Computed values

| formula | symmetry | system | method | remark | mean electron effective mass [electron masses] | lab value |
|---|---|---|---|---|---|---|
| InBN₂ | R-3m | - | DFT (PBE) | - | 0.75 | - |
| Mn2TiMoO7 | Cm | - | DFT (PBEsol) | - | 1.76 | - |
| BaCaTi₂O₆ | Amm2 | -1.5% biaxial strain parallel to (001), zero out-of-plane strain | DFT (PBE) | - | 0.73 | - |
| LiAlCr₄S₈ | F-43m | - | DFT (PBE) | - | 0.52 | - |
| ordered AlP₀.₆As₀.₄ | I-4m2 | - | DFT (r2SCAN) | doubtful | 0.33 | - |
| KLaZr₂O₆ | I-42m | +1.6% biaxial strain parallel to (001), zero out-of-plane strain | revTPSS | - | 1.62 | - |
| SnSi₅C₆ | P3m1 | - | GFN1-xTB (tight binding) | - | 0.74 | - |
| KLi₆BiO₆ | R-3m | uniaxial strain ε = +1% along [1-100] | GLLB-SC | - | 0.66 | - |
| B2 cesium iodide | - | - | SCAN | - | 0.30 | electron mass 0.42 m_e (CsCl type, band mass, not polaron mass) |
| B1 cesium fluoride | - | P = 3 GPa | DFT (r2SCAN) | - | 0.56 | - |
| SnGe₃Si₂N₈ | Pm | strained +2.25% in shear between [001] and [010] | DFT (PBEsol) | - | 0.31 | - |
| PbZrO2Se | P4/mmm | at 5 GPa | DFT (r2SCAN) | - | 0.15 | - |
| ZrSeS | P3m1 | same cell size and shape as SnSeS | vdW-DF2 | - | 0.95 | - |
| AuCuO | Cmme | - | DFT (PBE) | doubtful: the gap is so narrow that the bands may be inverted | 0.50 | - |
| ordered Ge₀.₁Si₀.₉ | I-4 | - | GFN1-xTB (tight binding) | doubtful | 0.37 | - |
| Al2CS | R3m | - | PBE+D4 | - | 0.33 | - |
| CsRbSnBr₆ | F-43m | same cell size and shape as CsRbSnI₆ | DFT (PBE) | - | 0.71 | - |
| BaPbSn₂O₆ | I4mm | - | revTPSS | - | 0.22 | - |
| Na₂O₆IBr | Cm | - | DFT (PBEsol) | doubtful | 3.38 | - |
| YLaSiGeO₇ | P1 | (010) biaxial strain, ε = +3.6% | DFT (PBEsol) | - | 0.50 | - |
| Sc2In2AlBN6 | Cm | - | DFT (PBE) | - | 0.24 | - |
| KHgBr3 | R-3c | - | DFT (PBE) | - | 0.37 | - |
| cadmium(II) fluoride | - | 2D sheet, uniaxially strained by +0.8% along a shortest lattice vector | DFT (PBEsol) | - | 0.56 | - |
| ordered Hf₀.₅Zr₀.₅O₂ | R-3m | - | DFT (r2SCAN) | - | 0.98 | - |
| MnNiP2S6 | C2 | - | rev-vdW-DF2 | doubtful: the gap is so narrow that the bands may be inverted | 1.10 | - |
| zirconium germanate | Cmmm | - | DFT (PBE) | - | 0.35 | - |
| CuInPI | I212121 | - | DFT (PBE) | doubtful: the gap is so narrow that the bands may be inverted | 0.06 | - |
| K3Bi | Fm-3m | at 2 GPa | DFT (r2SCAN) | - | 0.14 | - |
| In₄GeO₈ | C2/m | - | DFT (PBEsol) | - | 0.20 | - |
| Ba₂ZrPbO₆ | P4/mmm | (001) biaxial strain, ε = -1.5% | DFT (PBE) | doubtful: the gap is so narrow that the bands may be inverted | 0.19 | - |
| CsKF2 | R-3m | - | revPBE | - | 0.47 | - |
| La₃BiO₄Cl₄ | I4mm | - | DFT (PBE) | - | 0.78 | - |